| formula | symmetry | case | theory | remark | result |
|---|---|---|---|---|---|
| rhombohedral sodium iron sulfide NaFeS3 | R-3, #148 | - | vdW-DF3-opt1 | - | minimum optical phonon frequency ω_min at the Γ point (imaginary modes negative) 75.58 cm⁻¹ |
| Ag2HgPbSTe3 | Cm | - | DFT (LDA) | - | minimum optical phonon frequency ω_min at the Γ point (imaginary modes negative) 25.88 cm⁻¹ |
| tetragonal Mg-Cu-Tl compound Mg3Cu2Tl | P4/mmm, #123 | - | DFT-HSE06 | - | minimum optical phonon frequency ω_min at the Γ point (imaginary modes negative) 50.24 cm⁻¹ |
| rhombohedral PbB2SiO6 | R-3, #148 | - | DFT-HSE06 | - | minimum optical phonon frequency ω_min at the Γ point (imaginary modes negative) 90.62 cm⁻¹ |
| NiAs-type BaO | P63/mmc | +2% biaxial strain in the (10-10) plane | vdW-DF2 | - | minimum optical phonon frequency ω_min at the Γ point (imaginary modes negative) 67.89 cm⁻¹ |
| monoclinic francium silver copper selenide FrAgCu2Se2 | C2/m, #12 | -2% biaxial strain in the (010) plane | DFT-r2SCAN | - | minimum optical phonon frequency ω_min at the Γ point (imaginary modes negative) 44.02 cm⁻¹; average ε∞ 4.880; n_avg (long-wavelength limit, mean over directions) 2.209 |
| orthorhombic La-Ir-Ni compound La2Ir2Ni | Immm, #71 | +3% biaxial strain in the (001) plane | DFT-PBEsol | - | minimum optical phonon frequency ω_min at the Γ point (imaginary modes negative) 65.89 cm⁻¹ |
| Hf3TiP4 | P3m1 | - | MACE-MPA-0 (machine-learned potential) | - | minimum optical phonon frequency ω_min at the Γ point (imaginary modes negative) 76.33 cm⁻¹ |
| Fr2MnI2Cl4 | I4/mmm | -0.5% biaxial strain in the (001) plane | DFT-r2SCAN | - | minimum optical phonon frequency ω_min at the Γ point (imaginary modes negative) 31.81 cm⁻¹ |
| tetragonal Sc-Y-Ag compound ScY3Ag2 | P4/mmm, #123 | - | MACE-MPA-0 (machine-learned potential) | - | minimum optical phonon frequency ω_min at the Γ point (imaginary modes negative) 59.44 cm⁻¹ |
| monoclinic Si2SSe3 | C2, #5 | - | PET-OMat-S (machine-learned potential) | - | minimum optical phonon frequency ω_min at the Γ point (imaginary modes negative) 57.84 cm⁻¹; average lattice thermal conductivity at 300 K 5.320 W m-1 K-1; Tr(κL)/3 at 300 K with zero isotopic mass variance 5.499 W m-1 K-1 |
| monoclinic ScK2SbTe3S | Pm, #6 | +2.4% uniaxial strain along [001], other dimensions held | DFT-r2SCAN | - | minimum optical phonon frequency ω_min at the Γ point (imaginary modes negative) 49.47 cm⁻¹; average ε∞ 8.177; n_avg (long-wavelength limit, mean over directions) 2.860 |
| orthorhombic zirconium indium nitride Zr3InN | Pmmm, #47 | - | PET-OMAD-S (machine-learned potential) | - | minimum optical phonon frequency ω_min at the Γ point (imaginary modes negative) 87.38 cm⁻¹ |
| orthorhombic lanthanum yttrium sulfide LaYS3 | Cmcm, #63 | - | DFT-r2SCAN | - | minimum optical phonon frequency ω_min at the Γ point (imaginary modes negative) 68.87 cm⁻¹; average ε∞ 6.439; n_avg (long-wavelength limit, mean over directions) 2.538 |
| rhombohedral tin silicide Sn7Si3 | R3m, #160 | - | PET-OMAD-S (machine-learned potential) | - | minimum optical phonon frequency ω_min at the Γ point (imaginary modes negative) 21.37 cm⁻¹ |
| tetragonal lanthanum nickel oxide LaNiO2 | P4/mmm, #123 | -2.4% biaxial strain in the (001) plane, other dimensions held | LDA+U | doubtful | minimum optical phonon frequency ω_min at the Γ point (imaginary modes negative) 101.2 cm⁻¹ |